{"compound": "Ba2Co3N2", "space_group": "Cmce", "method": "r²SCAN", "ΔEf [eV atom⁻¹]": -0.4}